| compound | space group | method | result |
|---|---|---|---|
| SrYSnSb₃ | P-3m1 | PET-MAD, harmonic, on a structure that the potential relaxed and DFT didn't | lowest optical phonon at Γ (negative if imaginary) by a learned potential 16 cm⁻¹; highest phonon at Γ without the LO shift by a learned potential 175 cm⁻¹; lowest phonon among the waves that double the cell (negative if imaginary) by a learned potential 8 cm⁻¹; most imaginary phonon (negative, or 0 if there is none) by a learned potential 0 cm⁻¹; top of the phonon spectrum by a learned potential 175 cm⁻¹; mean phonon frequency by a learned potential 106 cm⁻¹ |
| Pt4Si | Cmmm | a learned potential, harmonic, on a structure that the potential relaxed and DFT didn't | lowest optical phonon at Γ (negative if imaginary) by a learned potential 67 cm⁻¹; highest phonon at Γ without the LO shift by a learned potential 396 cm⁻¹; lowest phonon among the waves that double the cell (negative if imaginary) by a learned potential 48 cm⁻¹; most imaginary phonon (negative, or 0 if there is none) by a learned potential 0 cm⁻¹; top of the phonon spectrum by a learned potential 396 cm⁻¹; mean phonon frequency by a learned potential 162 cm⁻¹ |
| Al₂ZrS₅ | I-4m2 | PET-MAD, harmonic, on a structure that the potential relaxed and DFT didn't | lowest optical phonon at Γ (negative if imaginary) by a learned potential 40 cm⁻¹; highest phonon at Γ without the LO shift by a learned potential 490 cm⁻¹; lowest phonon among the waves that double the cell (negative if imaginary) by a learned potential 24 cm⁻¹; most imaginary phonon (negative, or 0 if there is none) by a learned potential 0 cm⁻¹; top of the phonon spectrum by a learned potential 490 cm⁻¹; mean phonon frequency by a learned potential 252 cm⁻¹ |
| CuSc₃O₆ | Pbam | PET-MAD, harmonic, on a structure that the potential relaxed and DFT didn't | lowest optical phonon at Γ (negative if imaginary) by a learned potential -19 cm⁻¹; highest phonon at Γ without the LO shift by a learned potential 738 cm⁻¹; lowest phonon among the waves that double the cell (negative if imaginary) by a learned potential -109 cm⁻¹; most imaginary phonon (negative, or 0 if there is none) by a learned potential -109 cm⁻¹; top of the phonon spectrum by a learned potential 744 cm⁻¹ |
| ScGaTe₂Se | Pnma | PET-MAD, harmonic, on a structure that the potential relaxed and DFT didn't | lowest optical phonon at Γ (negative if imaginary) by a learned potential 27 cm⁻¹; highest phonon at Γ without the LO shift by a learned potential 258 cm⁻¹; lowest phonon among the waves that double the cell (negative if imaginary) by a learned potential 21 cm⁻¹; most imaginary phonon (negative, or 0 if there is none) by a learned potential 0 cm⁻¹; top of the phonon spectrum by a learned potential 267 cm⁻¹; mean phonon frequency by a learned potential 137 cm⁻¹ |
| Hf₂CO₂ | P2₁/m | PET-MAD, harmonic, on a structure that the potential relaxed and DFT didn't | lowest optical phonon at Γ (negative if imaginary) by a learned potential 22 cm⁻¹; highest phonon at Γ without the LO shift by a learned potential 698 cm⁻¹; lowest phonon among the waves that double the cell (negative if imaginary) by a learned potential 10 cm⁻¹; most imaginary phonon (negative, or 0 if there is none) by a learned potential 0 cm⁻¹; top of the phonon spectrum by a learned potential 731 cm⁻¹; mean phonon frequency by a learned potential 359 cm⁻¹ |
| GaC₃N₅ | Pmmn | PET-MAD, harmonic, on a structure that the potential relaxed and DFT didn't | lowest optical phonon at Γ (negative if imaginary) by a learned potential 23 cm⁻¹; highest phonon at Γ without the LO shift by a learned potential 1656 cm⁻¹; lowest phonon among the waves that double the cell (negative if imaginary) by a learned potential 8 cm⁻¹; most imaginary phonon (negative, or 0 if there is none) by a learned potential 0 cm⁻¹; top of the phonon spectrum by a learned potential 1670 cm⁻¹; mean phonon frequency by a learned potential 726 cm⁻¹ |
| SrBi₂NiSe₅ | P2₁/m | PET-OMat, harmonic, on a structure that the potential relaxed and DFT didn't | lowest optical phonon at Γ (negative if imaginary) by a learned potential 3 cm⁻¹; highest phonon at Γ without the LO shift by a learned potential 243 cm⁻¹; lowest phonon among the waves that double the cell (negative if imaginary) by a learned potential 2 cm⁻¹; most imaginary phonon (negative, or 0 if there is none) by a learned potential 0 cm⁻¹; top of the phonon spectrum by a learned potential 243 cm⁻¹; mean phonon frequency by a learned potential 111 cm⁻¹ |
| AgTiVO₅ | P2₁/c | PET-MAD, harmonic, on a structure that the potential relaxed and DFT didn't | lowest optical phonon at Γ (negative if imaginary) by a learned potential 41 cm⁻¹; highest phonon at Γ without the LO shift by a learned potential 926 cm⁻¹; lowest phonon among the waves that double the cell (negative if imaginary) by a learned potential 30 cm⁻¹; most imaginary phonon (negative, or 0 if there is none) by a learned potential 0 cm⁻¹; top of the phonon spectrum by a learned potential 948 cm⁻¹; mean phonon frequency by a learned potential 345 cm⁻¹ |
| Ba₂Sc₂Se₅ | C2/c | PET-MAD, harmonic, on a structure that the potential relaxed and DFT didn't | lowest optical phonon at Γ (negative if imaginary) by a learned potential 43 cm⁻¹; highest phonon at Γ without the LO shift by a learned potential 293 cm⁻¹; lowest phonon among the waves that double the cell (negative if imaginary) by a learned potential 25 cm⁻¹; most imaginary phonon (negative, or 0 if there is none) by a learned potential 0 cm⁻¹; top of the phonon spectrum by a learned potential 299 cm⁻¹; mean phonon frequency by a learned potential 133 cm⁻¹ |
| Zr₂PtSb₄ | P2₁/m | PET-MAD, harmonic, on a structure that the potential relaxed and DFT didn't | lowest optical phonon at Γ (negative if imaginary) by a learned potential 39 cm⁻¹; highest phonon at Γ without the LO shift by a learned potential 224 cm⁻¹; lowest phonon among the waves that double the cell (negative if imaginary) by a learned potential 20 cm⁻¹; most imaginary phonon (negative, or 0 if there is none) by a learned potential 0 cm⁻¹; top of the phonon spectrum by a learned potential 224 cm⁻¹; mean phonon frequency by a learned potential 128 cm⁻¹ |
| Ag₄ZnS₃ | P2₁ | PET-MAD, harmonic, on a structure that the potential relaxed and DFT didn't | lowest optical phonon at Γ (negative if imaginary) by a learned potential 5 cm⁻¹; highest phonon at Γ without the LO shift by a learned potential 318 cm⁻¹; lowest phonon among the waves that double the cell (negative if imaginary) by a learned potential 5 cm⁻¹; most imaginary phonon (negative, or 0 if there is none) by a learned potential 0 cm⁻¹; top of the phonon spectrum by a learned potential 323 cm⁻¹; mean phonon frequency by a learned potential 138 cm⁻¹ |
| BaMnCrO₆ | Pmc2₁ | PET-OMat, harmonic, on a structure that the potential relaxed and DFT didn't | lowest optical phonon at Γ (negative if imaginary) by a learned potential -44 cm⁻¹; highest phonon at Γ without the LO shift by a learned potential 961 cm⁻¹; lowest phonon among the waves that double the cell (negative if imaginary) by a learned potential -44 cm⁻¹; top of the phonon spectrum by a learned potential 971 cm⁻¹ |
| SrLa₂ZnO₅ | P2₁/c | a learned potential, harmonic, on a structure that the potential relaxed and DFT didn't | lowest optical phonon at Γ (negative if imaginary) by a learned potential 50 cm⁻¹; highest phonon at Γ without the LO shift by a learned potential 636 cm⁻¹; lowest phonon among the waves that double the cell (negative if imaginary) by a learned potential 38 cm⁻¹; most imaginary phonon (negative, or 0 if there is none) by a learned potential 0 cm⁻¹; top of the phonon spectrum by a learned potential 638 cm⁻¹; mean phonon frequency by a learned potential 271 cm⁻¹ |
| Bi₄O₂(SO₄)S₃ | P-1 | a learned potential, harmonic, on a structure that the potential relaxed and DFT didn't | lowest optical phonon at Γ (negative if imaginary) by a learned potential 16 cm⁻¹; highest phonon at Γ without the LO shift by a learned potential 1170 cm⁻¹; lowest phonon among the waves that double the cell (negative if imaginary) by a learned potential -35 cm⁻¹; most imaginary phonon (negative, or 0 if there is none) by a learned potential -35 cm⁻¹; top of the phonon spectrum by a learned potential 1172 cm⁻¹ |
| Re₂RuZn₂P₃ | Pm | PET-MAD, harmonic, on a structure that the potential relaxed and DFT didn't | lowest optical phonon at Γ (negative if imaginary) by a learned potential -28 cm⁻¹; highest phonon at Γ without the LO shift by a learned potential 590 cm⁻¹; lowest phonon among the waves that double the cell (negative if imaginary) by a learned potential -28 cm⁻¹; most imaginary phonon (negative, or 0 if there is none) by a learned potential -28 cm⁻¹; top of the phonon spectrum by a learned potential 590 cm⁻¹ |
| BiGeS₄ | C2/m | PET-MAD, harmonic, on a structure that the potential relaxed and DFT didn't | lowest optical phonon at Γ (negative if imaginary) by a learned potential 21 cm⁻¹; highest phonon at Γ without the LO shift by a learned potential 472 cm⁻¹; lowest phonon among the waves that double the cell (negative if imaginary) by a learned potential -26 cm⁻¹; most imaginary phonon (negative, or 0 if there is none) by a learned potential -26 cm⁻¹; top of the phonon spectrum by a learned potential 482 cm⁻¹ |
| SrSn₂Se₅ | Pccn | PET-MAD, harmonic, on a structure that the potential relaxed and DFT didn't | lowest optical phonon at Γ (negative if imaginary) by a learned potential -11 cm⁻¹; highest phonon at Γ without the LO shift by a learned potential 247 cm⁻¹; lowest phonon among the waves that double the cell (negative if imaginary) by a learned potential -6 cm⁻¹; most imaginary phonon (negative, or 0 if there is none) by a learned potential -11 cm⁻¹; top of the phonon spectrum by a learned potential 247 cm⁻¹ |
| ZnNbF₆ | I4/m | PET-MAD, harmonic, on a structure that the potential relaxed and DFT didn't | lowest optical phonon at Γ (negative if imaginary) by a learned potential 23 cm⁻¹; highest phonon at Γ without the LO shift by a learned potential 596 cm⁻¹; lowest phonon among the waves that double the cell (negative if imaginary) by a learned potential -26 cm⁻¹; most imaginary phonon (negative, or 0 if there is none) by a learned potential -26 cm⁻¹; top of the phonon spectrum by a learned potential 596 cm⁻¹ |
| Ni7B | C2/m | PET-OMat, harmonic, on a structure that the potential relaxed and DFT didn't | lowest optical phonon at Γ (negative if imaginary) by a learned potential 18 cm⁻¹; highest phonon at Γ without the LO shift by a learned potential 587 cm⁻¹; lowest phonon among the waves that double the cell (negative if imaginary) by a learned potential 8 cm⁻¹; most imaginary phonon (negative, or 0 if there is none) by a learned potential 0 cm⁻¹; top of the phonon spectrum by a learned potential 648 cm⁻¹; mean phonon frequency by a learned potential 241 cm⁻¹ |
| Sc2GeS5 | Imm2 | a learned potential, harmonic, on a structure that the potential relaxed and DFT didn't | lowest optical phonon at Γ (negative if imaginary) by a learned potential 71 cm⁻¹; highest phonon at Γ without the LO shift by a learned potential 449 cm⁻¹; lowest phonon among the waves that double the cell (negative if imaginary) by a learned potential 43 cm⁻¹; most imaginary phonon (negative, or 0 if there is none) by a learned potential 0 cm⁻¹; top of the phonon spectrum by a learned potential 457 cm⁻¹; mean phonon frequency by a learned potential 240 cm⁻¹ |
| BiTi2O5 | P-1 | PET-MAD, harmonic, on a structure that the potential relaxed and DFT didn't | lowest optical phonon at Γ (negative if imaginary) by a learned potential 10 cm⁻¹; highest phonon at Γ without the LO shift by a learned potential 758 cm⁻¹; lowest phonon among the waves that double the cell (negative if imaginary) by a learned potential -72 cm⁻¹; most imaginary phonon (negative, or 0 if there is none) by a learned potential -72 cm⁻¹; top of the phonon spectrum by a learned potential 823 cm⁻¹ |
| TiCF₇ | P2 | PET-MAD, harmonic, on a structure that the potential relaxed and DFT didn't | lowest optical phonon at Γ (negative if imaginary) by a learned potential -28 cm⁻¹; highest phonon at Γ without the LO shift by a learned potential 1286 cm⁻¹; lowest phonon among the waves that double the cell (negative if imaginary) by a learned potential -28 cm⁻¹; most imaginary phonon (negative, or 0 if there is none) by a learned potential -28 cm⁻¹; top of the phonon spectrum by a learned potential 1293 cm⁻¹ |
| TaF | P-1 | PET-MAD, harmonic, on a structure that the potential relaxed and DFT didn't | lowest optical phonon at Γ (negative if imaginary) by a learned potential -7 cm⁻¹; highest phonon at Γ without the LO shift by a learned potential 753 cm⁻¹; lowest phonon among the waves that double the cell (negative if imaginary) by a learned potential -7 cm⁻¹; top of the phonon spectrum by a learned potential 753 cm⁻¹ |
| Ca₃TiO₅ | Pnma | PET-MAD, harmonic, on a structure that the potential relaxed and DFT didn't | lowest optical phonon at Γ (negative if imaginary) by a learned potential 56 cm⁻¹; highest phonon at Γ without the LO shift by a learned potential 829 cm⁻¹; lowest phonon among the waves that double the cell (negative if imaginary) by a learned potential 49 cm⁻¹; most imaginary phonon (negative, or 0 if there is none) by a learned potential 0 cm⁻¹; top of the phonon spectrum by a learned potential 840 cm⁻¹; mean phonon frequency by a learned potential 330 cm⁻¹ |
| Sc₅C₃As | Cmcm | PET-OMat, harmonic, on a structure that the potential relaxed and DFT didn't | lowest optical phonon at Γ (negative if imaginary) by a learned potential -53 cm⁻¹; highest phonon at Γ without the LO shift by a learned potential 1335 cm⁻¹; lowest phonon among the waves that double the cell (negative if imaginary) by a learned potential -53 cm⁻¹; most imaginary phonon (negative, or 0 if there is none) by a learned potential -53 cm⁻¹; top of the phonon spectrum by a learned potential 1335 cm⁻¹ |
| MoSi2O7 | P21 | PET-MAD, harmonic, on a structure that the potential relaxed and DFT didn't | lowest optical phonon at Γ (negative if imaginary) by a learned potential 26 cm⁻¹; highest phonon at Γ without the LO shift by a learned potential 1185 cm⁻¹; lowest phonon among the waves that double the cell (negative if imaginary) by a learned potential 14 cm⁻¹; most imaginary phonon (negative, or 0 if there is none) by a learned potential 0 cm⁻¹; top of the phonon spectrum by a learned potential 1186 cm⁻¹; mean phonon frequency by a learned potential 478 cm⁻¹ |
| GaGeBi₂ | Pm | PET-MAD, harmonic, on a structure that the potential relaxed and DFT didn't | lowest optical phonon at Γ (negative if imaginary) by a learned potential 3 cm⁻¹; highest phonon at Γ without the LO shift by a learned potential 293 cm⁻¹; lowest phonon among the waves that double the cell (negative if imaginary) by a learned potential -6 cm⁻¹; most imaginary phonon (negative, or 0 if there is none) by a learned potential -6 cm⁻¹; top of the phonon spectrum by a learned potential 293 cm⁻¹ |
| InTi₄N₅ | R-3m | PET-MAD, harmonic, on a structure that the potential relaxed and DFT didn't | lowest optical phonon at Γ (negative if imaginary) by a learned potential 47 cm⁻¹; highest phonon at Γ without the LO shift by a learned potential 645 cm⁻¹; lowest phonon among the waves that double the cell (negative if imaginary) by a learned potential 36 cm⁻¹; most imaginary phonon (negative, or 0 if there is none) by a learned potential 0 cm⁻¹; top of the phonon spectrum by a learned potential 674 cm⁻¹; mean phonon frequency by a learned potential 371 cm⁻¹ |
| CuAlSn₂O₆ | C2/m | PET-MAD, harmonic, on a structure that the potential relaxed and DFT didn't | lowest optical phonon at Γ (negative if imaginary) by a learned potential 23 cm⁻¹; highest phonon at Γ without the LO shift by a learned potential 799 cm⁻¹; lowest phonon among the waves that double the cell (negative if imaginary) by a learned potential 10 cm⁻¹; most imaginary phonon (negative, or 0 if there is none) by a learned potential 0 cm⁻¹; top of the phonon spectrum by a learned potential 810 cm⁻¹; mean phonon frequency by a learned potential 390 cm⁻¹ |
| GeTaO4 | Fmm2 | PET-MAD, harmonic, on a structure that the potential relaxed and DFT didn't | lowest optical phonon at Γ (negative if imaginary) by a learned potential 37 cm⁻¹; highest phonon at Γ without the LO shift by a learned potential 905 cm⁻¹; lowest phonon among the waves that double the cell (negative if imaginary) by a learned potential 33 cm⁻¹; most imaginary phonon (negative, or 0 if there is none) by a learned potential 0 cm⁻¹; top of the phonon spectrum by a learned potential 932 cm⁻¹; mean phonon frequency by a learned potential 377 cm⁻¹ |